Calculated properties

With r2SCAN-D4/SMD//B3LYP-D4 with 12 explicit outer waters, we obtain for the aqueous equilibrium C4H15N3²⁺ ⇌ C4H14N3⁺ + H⁺ (ligand, in any protonation state: diethylenetriamine) (remark: the method's mean absolute error on like measurements is 2.0 log units) an acid dissociation constant (pKa) at 25 °C of 6.7.
With PBEsol ΔSCF on r2SCAN geometries, we obtain for C on O's site next to a vacancy of O in HfZrO4 (Pc) (polar orthorhombic phase, Hf and Zr in alternate (001) planes, charge +2, on the O site with 2 Hf at 2.04 to 2.14 Å and 1 Zr at 2.17 Å and the O site with 2 Zr at 2.03 to 2.16 Å and 1 Hf at 2.13 Å, atom: C with 1 O at 1.57 Å, 1 Zr at 2.17 Å and 2 Hf at 2.17 to 2.32 Å, part of the defect) (remark: such values missed their lab check) a C 1s BE shift referenced to the carbon-on-oxygen defect with charge -2 of 2.98 eV.
With GGA-PBEsol, we obtain for perovskite SrTiO3 with 3 Ba for Sr in 4 formula units (lowest arrangement found, (111) film at -2% biaxial strain, space group Pm, pseudocubic axes a ≤ b ≤ c) (remark: the same calculation in r2SCAN+rVV10 missed its lab check; functionals disagree on how polar it is; for one orientation of the dopants; the cell is polar, so this may be a frozen ferroelectric's response; r2SCAN+rVV10 missed a lab check of how strain shifts anatase's soft mode; omits the quantum motion that keeps real SrTiO3 non-polar) a polar soft-mode frequency ω_SM along a of 141 1/cm, a soft phonon frequency for polarization along b of 158 1/cm, a frequency of the soft mode polarized along c of 158 1/cm, a relative contribution of the soft mode to the lattice dielectric constant along a of 0.16, a fractional soft-mode contribution to ε_ion along b of 0.12 and a soft-mode share of the c-axis lattice permittivity of 0.12.
With rev-vdW-DF2, we obtain for the CCHCHC(C)O/Ir(211) adsorption system a net Bader charge of the adsorbate of -1.03 e, an adsorption-induced work function change at a coverage of one adsorbate per 1.09 nm² of -0.34 eV and a wavenumber of the stiffest harmonic adsorbate mode of 3056 1/cm.
With PBEsol + Boltzmann transport with a constant mean free path, we obtain for LuPdAl (P-62m) (r2SCAN structure) (remark: the same calculation in r2SCAN missed its lab check; so anisotropic that a polycrystal's value can lie far from the mean) an ordinary Hall coefficient for B ∥ a and ω_cτ ≪ 1 at 295 K (R_H < 0 for electrons) of 0.946 ×10⁻¹⁰ m³/C, an ordinary part of the weak-field Hall coefficient at 295 K for H//c (R_H < 0 if electron-like) of 0.904 ×10⁻¹⁰ m³/C and an orientationally averaged weak-field ordinary Hall coefficient at 295 K of 0.932 ×10⁻¹⁰ m³/C.
With r2SCAN meta-GGA, we obtain for As on Al's site at the antiphase boundary on (110) in AlAs (F-43m, cubic) (after sliding sideways from the ideal structure, charge 0) a d_NN(As), site closest to fault plane of 2.445 Å, a nearest-neighbor distance of As far from the fault of 2.601 Å and a relaxation volume Ω_rel in the bulk-like region distant from the fault of 9.1 Å³.
Calculations on interstitial Cr in α-GeTe (R3m) with r2SCAN+rVV10 with HSE06 band edges (remark: a lower state may be missing; a further charge may be stable; this method missed its lab check) yield a lower limit of the stable charge states of 0.00 e.
With optB88-vdW//r2SCAN+rVV10, we obtain for the reaction MoOCl4 → MoOCl3* + Cl* on model native oxide of Mo: a-MoO3, 4.1 OH nm⁻² (1.46 nm² cell) (remark: r2SCAN+rVV10 missed its lab check on barriers; from a constrained structure, not a true saddle; one patch of a glass that a learned potential made) an activation energy from the adsorbed state of 0.66 eV and a ΔE‡ relative to the separated reactants of -0.32 eV.
Calculations on the etch step *ReO2 + *O → ReO3(g) (the Re is an adatom, and takes O from the terrace) on Re(0001) with its terrace covered by 8.6 O per nm² (1.05 nm² cell) with rev-vdW-DF2//r2SCAN+rVV10 (remark: not checked against measurements; a higher saddle may lie on the way) yield a ΔE‡ of 1.14 eV and an E_a,rev (from the adsorbed products) of 0.47 eV.
Calculations on La2BiN (P4/nmm) (r2SCAN structure) with r2SCAN + spin-orbit coupling (remark: without dispersion, so weakly bound layers or chains may lie too far apart; its Fermi surface is small, so slight doping could change this greatly; it has a gap, or nearly one, in some functional, so may be no metal) yield an areal ballistic conductance for transport normal to the (001) plane of 0.0239 ×10¹⁵ S/m², an areal ballistic conductance for transport normal to the (100) plane of 0.0336 ×10¹⁵ S/m², an areal ballistic conductance for transport normal to the (110) plane of 0.0352 ×10¹⁵ S/m², an areal ballistic conductance for transport normal to the (101) plane of 0.0325 ×10¹⁵ S/m² and an areal ballistic conductance for transport normal to the (111) plane of 0.0342 ×10¹⁵ S/m².
Calculations on a free-standing 4.02 nm thick (110) film of IrAl (Pm-3m) (19 atomic layers) with PBEsol on rescaled r2SCAN geometries (remark: this method missed its lab check on elements' work functions) yield an electron work function of 5.13 eV.
Calculations on a full inhibitor layer of butyltrihydroxysilane (bound by Si(nBu)(OH)3 + H* → SiC4H11O2* + H2O) on non-crystalline SiO2 with 4.1 surface OH groups per square nanometer (1.45 nm² cell, 2.8 molecules per nm²) with optB88-vdW//r2SCAN+rVV10 (remark: r2SCAN+rVV10 missed its lab check on layers' densities and losses; one patch of a glass that a learned potential made; the slab has a lower form) yield a mean energy of reaction per molecule of -1.00 eV and an adsorption reaction energy of the weakest-bound molecule in the layer (negative = exothermic) of -1.11 eV.
With r2SCAN+rVV10, we obtain for a free-standing (001) film of 6 cation layers cut from antipolar orthorhombic (Pbca) HfO2 (indexed on a 10.0 × 5.2 × 5.0 Å cell, with 5 H2O taken up on each face per 52 Å² cell) (remark: not checked against measurements) a surface stress along the 5.21 Å cell edge (tensile positive) of -0.94 N/m, a surface stress f_⊥ (perpendicular to the 5.21 Å cell edge, positive for tension) of 0.45 N/m and a surface shear stress magnitude along the 5.21 Å cell vector of 0.57 N/m.
With HSE06-D3(BJ)//r2SCAN+rVV10, we obtain for the reaction Al* + 3 F* + 3 Hacac(g) → Al vacancy + Al(acac)3(g) + 3 HF(g) at a top Al atom (originally bonded to 5 F) on α-AlF3(01-12) at its fivefold-coordinated site (1.92 nm² cell) (remark: r2SCAN+rVV10 missed its lab check on which materials etch) an overall energy of reaction per atom etched of 4.06 eV.
With LAK + Boltzmann transport with a constant mean free path, we obtain for CaIr2Ge2 (I4/mmm, tetragonal) (r2SCAN structure) (remark: the same calculation in r2SCAN missed its lab check) an ordinary Hall coefficient for B ∥ a and ω_cτ ≪ 1 at 295 K (R_H < 0 for electrons) of 2.37 ×10⁻¹⁰ m³/C, an ordinary part of the weak-field Hall coefficient at 295 K for H//c (R_H < 0 if electron-like) of -3.15 ×10⁻¹⁰ m³/C and an orientationally averaged weak-field ordinary Hall coefficient at 295 K of 0.535 ×10⁻¹⁰ m³/C.
Calculations on interstitial H at the coincidence interface of tetragonal MoSi2(110) with two sheets of graphene (most stable interstitial site, one solute atom per 0.71 nm², matched at 4:13 surface cells, rotated by 13.9°, graphene strained by 2.1% and 1.8%) with r2SCAN+rVV10 (remark: not checked against measurements; an idealized interface, with no sites tried inside the graphene) yield a solute segregation energy from a bulk interstitial position in MoSi2 (negative for binding) of -1.28 eV.
Calculations on an O atom (bonded to 3 In and 1 Ga; 3.97 Å from the defect) at interstitial H (charge +1; as a hydroxyl; nearest metals In at 2.5 Å, In at 2.7 Å, In at 2.7 Å, In at 2.9 Å and In at 3.0 Å) in amorphous oxide of In and Ga in the atomic ratio 3:1 with r2SCAN meta-GGA (remark: not checked against measurements; a learned potential made the glass; includes a lasting rearrangement of the glass; without the cell's charged background, about 0.2 eV higher per unit of positive charge; with the core hole its sign may differ) yield a ΔE_B(O 1s, initial state) with respect to the pristine-film O average of 0.17 eV and an O 1s BE shift (initial state only, same atom, defective minus pristine) of -0.04 eV.
With HSE06 hybrid DFT, we obtain for a magnesium substitutional on indium (Mg_{In}) in bixbyite In2O3 (C2-symmetric In site, charge -1) a distance between Mg and its 2 nearest O neighbours of 2.10 Å, a longitudinal force constant Φ_L(Mg–O) for the 2 O atoms nearest to Mg of 1.7 eV/Å², a distance from Mg to each of its 3rd to 6th closest O neighbors of 2.20 Å and a radial force constant per pair for the 3rd to 6th shortest Mg–O distances of 0.0 eV/Å².
Calculations on the wet-etch step in which H2SO4 in water breaks the Sn-O bond of the SnO2 cluster model Sn(OH)3-OSn(OH)3 (3 further explicit waters, etchant at 1 mol/L, its parts already together, a path on which the metal first binds the new group) with r2SCAN-D4/SMD//B3LYP-D4 (remark: this method missed its lab check; in ωB97M-V/SMD it lies below a neighboring minimum, so is no barrier from that side; includes the metal's uptake of water; the metal may hold too few waters; forms with a further bridge, which can be much lower, were left out) yield a free energy of the hydrogen-transfer transition state TS2 with respect to the isolated reactants at 25 °C of -109.8 kJ mol⁻¹.
With r2SCAN+rVV10, we obtain for the reaction Ru(tmm)(CO)3 → Ru(tmm)(CO)2* + CO* (Ru(tmm)(CO)3 = tricarbonyl(trimethylenemethane)ruthenium) at a full inhibitor layer of ethanethiol (bound by EtSH → C2H5S* + ½ H2; 6.3 per nm²), less one molecule per cell, on clean (0001) surface of ruthenium (1.57 nm² cell) (remark: not checked against measurements; a spectator ligand has slipped on or left its metal; the inhibitors move aside, over an unknown barrier) an adsorbed-product state energy with respect to the isolated reactants of 0.15 eV.
With r2SCAN meta-GGA, we obtain for SiC (P63mc) (4H polytype, in uniaxial strain normal to (10-10), lateral lattice held) a length of the most stretched Si–C bond at 15% tensile strain of 2.154 Å, a length of the most stretched Si–C bond at 16.8% tensile strain of 2.213 Å, a length of the most stretched Si–C bond at 18% tensile strain of 2.262 Å, a length of the most stretched Si–C bond at 19.5% tensile strain of 2.320 Å and a length of the most stretched Si–C bond at 21% tensile strain of 2.413 Å.
With r2SCAN+rVV10//rev-vdW-DF2, we obtain for an adlayer of Cp on Si-terminated TiSi(210) (axes b < c < a) (1.95 nm² cell) (remark: not checked against measurements) a mean reaction energy per adsorbate for forming the adlayer from CH4(g) and H2(g), at 0.5 nm⁻² of 5.38 eV, a mean reaction energy per adsorbate for forming the adlayer from CH4(g) and H2(g), at 1.0 nm⁻² of 5.37 eV, a mean reaction energy per adsorbate for forming the adlayer from CH4(g) and H2(g), at 1.5 nm⁻² of 5.40 eV, a mean reaction energy per adsorbate for forming the adlayer from CH4(g) and H2(g), at 2.1 nm⁻² of 5.42 eV and a mean reaction energy per adsorbate for forming the adlayer from CH4(g) and H2(g), at 2.6 nm⁻² of 5.54 eV.
With PBE0-D3(BJ)/SMD//B3LYP-D4, we obtain for the aqueous cleavage of the Si-O bond of Si(OH)2-O in the ring Si(OH)2O(SiH2O)2 (a cluster model of strained SiO2) by acid hydrolysis with H3O⁺ (3 further explicit waters, etchant at 1 mol/L, associative path) (remark: this method missed its lab check; in ωB97M-V/SMD it lies below a neighboring minimum, so is no barrier from that side; probably too high, as the hydronium must stay beside the bond) an activation free energy from the separated reactants to the first transition state (Si–O bond formation) at 25 °C of 71.5 kJ mol⁻¹, a free energy of the hydrogen-transfer transition state TS2 with respect to the isolated reactants at 25 °C of 90.5 kJ mol⁻¹ and a Gibbs free energy of TS3 (Si-O bond cleavage and H transfer) relative to the separated reactants at 25 °C of 92.4 kJ mol⁻¹.
Calculations on an O atom (bonded to 1 Ga and 2 Zn at 1.77 to 1.91 Å) in amorphous InGaZnO4 generated with a cooling rate of 270 K/ps (defect-free, quenched sample 5) with LAK on r2SCAN geometries (remark: such values missed their lab check; a learned potential made the glass) yield a ¹⁷O NMR quadrupolar coupling parameter C_Q of 3.64 MHz.